Simulation summary

PBEsol run on Li4H8O4Br3Cl in Pm (remark: doubtful) finished: direction-averaged hole mass m_h (harmonic mean) = 0.996 m0
WC run on orthorhombic Cs4HFI2 in Cmmm (remark: doubtful) finished: direction-averaged hole mass m_h (harmonic mean) = 5.512 m0